Simulation summary

According to DFT (r2SCAN), a neutral vacant O site (Va_O) in La2HfRuO6 (space group P21/c) (O-rich chemical potentials) has an energy of formation of 5.37 eV.
At the r2SCAN+rVV10 level, a neutral Ag vacancy in Ag3VSe4 (space group P-43m) (Ag-rich) shows an energy of formation of 0.42 eV.
At the r2SCAN+rVV10 level, a neutral Ge vacancy in GeTa2Te4 (space group P21/c) (Ge-rich) shows an energy of formation of 1.42 eV.
At the DFT (r2SCAN) level, a neutral vacant O site (Va_O) in Sr2La2Cu3O10 (space group I4/mmm) (O-rich chemical potentials) shows an energy of formation of 0.35 eV.
At the DFT (r2SCAN) level, a neutral vacant Ni site (Va_Ni) in Ti6NiPd (space group P4mm) (Ni-rich chemical potentials) shows an energy of formation of 1.56 eV.
According to DFT (PBEsol), a neutral vacant In site (Va_In) in Zr7RhInAl (space group P4/mmm) (In-rich chemical potentials) has an energy of formation of 3.77 eV.
At the r2SCAN+rVV10 level, a neutral In vacancy in SrIn2P2 (space group P63/mmc) (In-rich) shows an energy of formation of 2.94 eV.
At the DFT (r2SCAN) level, a neutral vacant N site (Va_N) in Mg3AsN (space group Imma) (N-rich chemical potentials) shows an energy of formation of 4.34 eV.
According to r2SCAN+rVV10, a neutral vacant Ag site (Va_Ag) in chalcopyrite AgAlS2 (Ag-rich chemical potentials) has an energy of formation of 1.30 eV.
At the DFT (r2SCAN) level, a neutral vacant O site (Va_O) in Ba6La3Cu6Ta3O25 (space group Cmmm) (O-rich chemical potentials) shows an energy of formation of 0.29 eV.
According to DFT (r2SCAN), a neutral vacant O site (Va_O) in Pb2HfO6 (space group Pbcn) (O-rich chemical potentials) has an energy of formation of 2.09 eV.
According to DFT (r2SCAN), a neutral vacant O site (Va_O) in orthorhombic perovskite CdHfO3 (O-rich chemical potentials) has an energy of formation of 4.98 eV.
At the DFT (r2SCAN) level, a neutral vacant Mn site (Va_Mn) in Mn4Ni5Al3 (space group P3m1) (Mn-rich chemical potentials) shows an energy of formation of 0.00 eV.
At the hybrid DFT (HSE06) level, a neutral vacant O site (Va_O) in NbSbO5 (space group Cc) (O-rich chemical potentials) shows an energy of formation of 2.58 eV.
At the r2SCAN+rVV10 level, a neutral vacant Te site (Va_Te) in K7Hg4TlTe4 (space group P-43m) (Te-rich chemical potentials) shows an energy of formation of 3.34 eV.
At the r2SCAN+rVV10 level, a neutral vacant Hg site (Va_Hg) in HgMnTe2 (space group P-4m2) (Hg-rich chemical potentials) shows an energy of formation of 1.95 eV.
At the DFT (r2SCAN) level, a neutral O vacancy in La2Mo3O12 (space group C2/c) (O-rich) shows an energy of formation of 4.33 eV.
According to DFT (r2SCAN), a neutral vacant O site (Va_O) in CuPdVO6 (space group P-421m) (O-rich chemical potentials) has an energy of formation of 0.33 eV.
At the DFT (r2SCAN) level, a neutral N vacancy in Li8Hf7N12 (space group C2/m) (N-rich) shows an energy of formation of 3.86 eV.
At the r2SCAN+rVV10 level, a neutral Cd vacancy in HgCd2TeSe2 (space group Cc) (Cd-rich) shows an energy of formation of 2.78 eV.
At the DFT (r2SCAN) level, a neutral C vacancy in W2C (space group Pbcn) (C-rich) shows an energy of formation of 0.33 eV.
At the r2SCAN+U level, a neutral vacant O site (Va_O) in Ti22Ta2O49 (space group Pm) (O-rich chemical potentials) shows an energy of formation of 0.90 eV.
According to r2SCAN+rVV10, a neutral vacant N site (Va_N) in Sr3BSbN2 (space group Pm-3m) (N-rich chemical potentials) has an energy of formation of 4.05 eV.
At the DFT (r2SCAN) level, a neutral vacant Co site (Va_Co) in CoCuAl2 (space group Fm-3m) (Co-rich chemical potentials) shows an energy of formation of 0.41 eV.